compound	system	method	remark	result
initially bare InP(110), after adsorbing 2.7 Cl per nm²	removal of one surface atom as PCl3(g), 1.47 nm² cell	rev-vdW-DF2//r²SCAN+rVV10	not checked against measurements; a rebuilt layer, which a real surface needn't reach; an upper bound	removal energy (at the easiest site found, with any ligands taken from the surface) 3.93 eV
gaseous HfCl(NH2)2	name: diamidochlorohafnium	ωB97M-V//ωB97X-D3(BJ)	-	change in the cation's energy on relaxing from the neutral's geometry -0.21 eV; change in the anion's energy on relaxing from the neutral's geometry -0.10 eV
4-atom Mo nanocluster on the hydroxylated α-Al2O3(0001) surface carrying 15.3 bridging OH per nm²	unreacted with the surface	HSE06+D3(BJ)//r²SCAN+rVV10	the same calculation in r2SCAN+rVV10 missed its lab check; the flat form isn't level	energy of the heaped or upright form less the flat-lying form -0.04 eV
amorphous phase of Si2N2O	reaction Si-N + H2O → Si-OH + H-N of one molecule with one Si-N bond, at one 1.75 Å bond picked as typical, with the attacked Si bonded to 4 N, and the leaving N to 3 Si at angles of 109° and 121° to the bond	r²SCAN+rVV10	not checked against measurements; a learned potential made the glass	energy of the molecule beside the bond before it reacts (relative to the free gas and the empty glass) -0.38 eV
gas-phase reaction Al(iBu)3 + HF → Al(iBu)2F + isobutane	-	transition-state theory on ωB97M(2)//PBE0-D3(BJ)	not checked against measurements; the reactants first form a complex; the barrier from the reactants' complex may be much higher	log10 of the rate per molecule in s⁻¹ under 100 Pa of the co-reactant (200 °C) 5.1; log10 of the rate per molecule in s⁻¹ under 100 Pa of the co-reactant (300 °C) 4.7; log10 of the rate per molecule in s⁻¹ under 100 Pa of the co-reactant (400 °C) 4.5
gas-phase oxidative addition Rh(C2H4)Cp + CH3CH2I → Rh(C2H4)(C2H5)CpI	-	transition-state theory with Eckart tunneling on PBE0-D3(BJ)//ωB97X-D3(BJ)	the same calculation in ωB97M-V missed its lab check on rates; may be far slower at low pressure; backside and radical paths weren't searched	log10 of the rate constant in cm³ molecule⁻¹ s⁻¹ (100 °C, high-pressure limit) -15.9; log10 of the rate constant in cm³ molecule⁻¹ s⁻¹ (200 °C, high-pressure limit) -15.8; log10 of the rate constant in cm³ molecule⁻¹ s⁻¹ (300 °C, high-pressure limit) -15.6; log10 of the rate constant in cm³ molecule⁻¹ s⁻¹ (400 °C, high-pressure limit) -15.5
gaseous Si(NEt2)⁻	anion of: (diethylamido)silicon	ωB97M-V//ωB97X-D3(BJ)	a ground state's spin is unsure; more diffuse functions might bind the anion more	ground-state spin multiplicity 3
a free-standing (110) film of 6 cation layers cut from tetragonal (P42/nmc) Hf0.5Zr0.5O2	indexed on a 3.6 × 3.6 × 5.2 Å cell, Hf and Zr in alternate planes, with 4 H2O taken up on each face per 26 Å² cell	r²SCAN+rVV10	not checked against measurements	surface stress along the cell's 5.06 Å edge (positive if tensile) -0.72 N/m; surface stress perpendicular to the cell's 5.06 Å edge (positive if tensile) 0.47 N/m; magnitude of the shear surface stress along the cell's 5.06 Å edge 0.01 N/m
perovskite SrTiO3 with 1 Zn for Ti and 2 La for Sr in 8 formula units	lowest arrangement found, stress-free, space group P1	DFT-LDA	not checked against measurements	theoretical band gap 1.43 eV
c-Si	C interstitial defect, charge -1, Cs symmetry, local vibrational mode: the highest of 2	HSE06 at r²SCAN's lattice	-	harmonic wavenumber (64-site cell, one k-point) 1020 cm-1
shorted MIM capacitor with a wurtzite ZnO(0001) dielectric and Pd(111) electrodes	8 cation planes thick, fcc Pd strained to fit the film, abrupt single-domain model	spin-polarized r²SCAN+rVV10 on geometries relaxed without spin	the same calculation in r2SCAN+rVV10 missed its lab check; sensitive to spin; a band edge is near the Fermi level in r2SCAN+rVV10, so carriers may spill into the film; includes any change in the interface's bonding	change in the electron barrier on polarization switching (pointing away from the electrode minus toward it) -0.05 eV
bare Cu(111)	C atom (bonded to 3 H, and to 3 Cu of the surface) of intact adsorbed CH3, coverage 1.14 per nm²	r²SCAN ΔSCF on r²SCAN+rVV10 geometries	-	core-level C 1s binding energy (from the Fermi level, calibrated to one measured line) 283.61 eV
the aqueous cleavage of the Si-O bond of Si(OH)F2-OSiH3 (a cluster model of SiO2) by H2F3⁻	3 further explicit waters, etchant at 1 mol/L, associative path	PBE0-D3(BJ)/SMD//B3LYP-D4	this method missed its lab check; in ωB97M-V/SMD it lies below a neighboring minimum, so is no barrier from that side	Gibbs energy of the fourth transition state relative to the separated reactants (H transfer, 25 °C) -11.0 kJ/mol
zincblende InAs	Ga at the In position, neutral, 1e20 defects/cm³	PBEsol (partly with r²SCAN force constants) + T-matrix and Boltzmann transport	the same calculation in r2SCAN missed its lab check; the host's gap nearly or wholly closes in this functional	mean phonon-defect scattering rate from the mass change alone (0.5 THz) 0.012 ns⁻¹; mean phonon-defect scattering rate from the mass change alone (1 THz) 0.33 ns⁻¹; mean phonon-defect scattering rate from the mass change alone (1.5 THz) 6.9 ns⁻¹; mean phonon-defect scattering rate from the mass change alone (2 THz) 13 ns⁻¹
ZrO2 doped with 12.5% Mo (cation-site basis) in the polar orthorhombic Pca2_1 phase, with 6.25% cation vacancies (cation-site basis) as charge compensation	stress-free, one quasi-random Zr26Mo4O64 cell, single domain, axis 1 the long one and 3 along the polarization as counted from fluorite	r²SCAN	not checked against measurements	elastic constant C11 211 GPa; elastic constant C22 301 GPa; elastic constant C33 315 GPa; elastic constant C23 108 GPa; elastic constant C13 67 GPa; elastic constant C12 92 GPa
amorphous In-Ga-Zn-O (In:Ga:Zn = 2:1:1)	O atom (bonded to 2 In and 2 Zn at 2.05 to 2.23 Å), defect-free, quenched sample 1	r²SCAN	such values missed their lab check; a learned potential made the glass	quadrupole coupling C_Q of ¹⁷O -2.31 MHz; field-gradient asymmetry η 0.88
the gas-phase reaction Ga(OEt)3 + NH3 → Ga(NH2)(OEt)2 + EtOH	-	ωB97M(2)//PBE0-D3(BJ)	not checked against measurements; the saddle lies below the separated products; the reactants first form a complex; the barrier from the reactants' complex may be much higher	activation enthalpy at 298 K (one step, from separated reactants) -20.3 kJ/mol
gas-phase dissociation Ru(allyl)Br(CO)3 → Ru(allyl)Br(CO)2 + CO	-	PBE0-D3(BJ)//ωB97X-D3(BJ)	not checked against measurements	bond dissociation energy at 0 K 1.58 eV
diffusion of the pair of substitutional S and a vacancy on Rh sites along the Σ3 (111)[1-10] symmetric tilt grain boundary in CsCl-type RhAl	-	r²SCAN	not checked against measurements	segregation energy from the same defect in bulk RhAl (negative if bound) -2.07 eV
ZrO2 in the tetragonal P42/nmc phase with 18.8% germanium substitution on the cation sublattice	stress-free, one quasi-random Zr26Ge6O64 cell	r²SCAN+rVV10	-	effective coordination number of Ge 4.5; mean bond length of Ge 1.836 Å; effective coordination number of Zr 6.4; mean bond length of Zr 2.133 Å; effective coordination number of O 2.7; mean bond length of O 2.042 Å
tetragonal (P42/nmc) Hf0.5Zr0.5O2 with Fe on 18.8% of the cation sites and compensating vacancies on 4.69% of the O sites	stress-free, one quasi-random Hf13Zr13Fe6O61 cell	HSE06 on r²SCAN+rVV10 geometries	the same calculation in r2SCAN+rVV10 missed its lab check; the tetragonal cell is distorted, and is tetragonal only on average	energy relative to the polar Pca21 phase -28.5 meV per formula unit
3C-SiC	pair made of a Si vacancy defect and a H interstitial defect, 3C polytype, charge 0, spin 3/2, about C3v symmetry, nucleus: C with 1 H at 1.10 Å and 3 Si at 1.87 Å, 3.34 Å from the atom with the most spin	r²SCAN on HSE06 geometries	a state with opposed spins is lower; not HSE06's ground state	net spin on the atom (in its Voronoi cell) 0.045 electrons
reactant-side complex (gas-phase protolysis, TiI4 + H2O2 → Ti(OOH)I3 + HI)	singlet	ωB97M-V//ωB97X-D3(BJ)	not checked against measurements	enthalpy at 298 K relative to the separated reactants -31.9 kJ/mol
wurtzite GaN with In on 33.3% of the cation sites	(0001) film at -2% biaxial strain, one quasi-random Ga32In16N48 cell, uniform polarization reversal through the layered hexagonal structure	r²SCAN+rVV10	this method missed its lab check; real films switch at far lower fields	intrinsic coercive field from the path's steepest slope (forward) 49.4 MV/cm; intrinsic coercive field from the path's steepest slope (backward) 50.2 MV/cm
reaction Ti(CH3CH(CH3)O)(CH3C(CH3)O)* → Ti(CH3CH(CH3)O)* + CH3C(CH3)O* on Si/Ti-terminated C54-TiSi2(131) (axes a < b < c)	-	optB88-vdW//rev-vdW-DF2	this method puts whole depositions too far uphill	reaction energy (each species adsorbed separately) 1.05 eV
wurtzite AlN	pair made of Mg at the Al position and a N vacancy defect, charge +2, atom: Mg with 3 N at 1.95 to 1.98 Å, part of the defect	r²SCAN ΔSCF	such values missed their lab check, which had only other elements; the frozen core may make Mg's shifts 10 to 20% too large	core-level Mg 2p binding-energy shift (relative to Mg on Al's site at charge -1) 2.28 eV; initial-state part of the Mg 2p shift (relative to Mg on Al's site at charge -1) 2.24 eV; final-state (screening) part of the Mg 2p shift (relative to Mg on Al's site at charge -1) 0.04 eV
H-passivated GaN(0001) (2×2) surface with N adatoms	reaction Mg(C5H5)2(g) + H* → MgC5H5* + C5H6(g) (exchange with a surface group; the molecule's C atom bonds to the surface group's H atom, and the rest of the molecule stays on the surface) at a surface N adatom, 1.05 nm² cell	r²SCAN+rVV10	not checked against measurements; the saddle covers only part of the step	activation barrier (from the adsorbed state) 1.61 eV; transition-state energy (relative to the separated reactants) 0.59 eV; reverse barrier (from the adsorbed state) 0.68 eV; overall barrier (largest rise from any state to a later one, desorption included) 1.74 eV
β-Si3N4(0001) surface with OH and NH densities of 6.0 and 6.0 nm⁻², respectively	RuO4 adsorbed, 1.50 nm² cell	transition-state theory on rev-vdW-DF2//r²SCAN+rVV10	not checked against measurements; the slab has a lower form	log10 of the rate constant of molecular desorption in s⁻¹ (150 °C) 12.8
the gas-phase reaction GaH2(SH) → GaH2 + SH	-	PBE0-D3(BJ)	not checked against measurements	bond dissociation enthalpy at 298 K 365.3 kJ/mol; reaction entropy at 298 K and 1 bar 143 J/(mol K)
W native oxide, modeled as a-WO3 with 4.1 OH/nm²	tetrakis(dimethylamido)hafnium adsorbed on a full inhibitor layer of (dimethylamino)trimethylsilane (bound by SiMe3(NMe2) + H* → SiC3H9* + C2H7N; 2.7 per nm²), 1.46 nm² cell, gas at 10 Pa	transition-state theory on r²SCAN+rVV10	not checked against measurements; one patch of a glass that a learned potential made; with estimated vibrations	log10 of the equilibrium fractional coverage by the intact molecule, ignoring reactions (250 °C) -9.6
single gold adatom on suspended monolayer WSe2 (1H polytype) without defects	-	RPBE on r²SCAN+rVV10 geometries	not checked against measurements	barrier to pass through the sheet from where it lands 5.22 eV
Cu at the coincidence interface of Mo(110) with TiN(001)	one solute atom per 0.84 nm², matched at 12:10 surface cells, rotated by 26.2°, TiN strained by -1.9% and -4.1%	RPBE	the same calculation in r2SCAN missed its lab check; an idealized interface, with no sites tried inside the TiN; the fracture surfaces are metastable	Rice-Wang change in the work of separation per solute atom (negative if embrittling) (solute on the TiN fracture surface) 1.91 eV